* amorphous Zn2SiO4, reaction Si-O + NH3 → Si-NH2 + H-O of one molecule with one Si-O bond, at one 1.63 Å bond picked as typical, with the attacked Si bonded to 4 O, and the leaving O to 1 Si and 2 Zn at angles of 124° and 129° to the bond: transition-state theory on r2SCAN+rVV10 (remark: not checked against measurements; a learned potential made the glass; other bonds change too; the search is unsure in glasses with a metal; the attacked bond doesn't fully break; counted from a lower form of the glass; no tunnelling or back reaction) reaction rate per bond at 400 °C in equilibrium with a gas reservoir at 1 bar (log10 of the value in s⁻¹) -9.8, reaction rate per bond at 900 °C in equilibrium with a gas reservoir at 1 bar (log10 of the value in s⁻¹) -3.6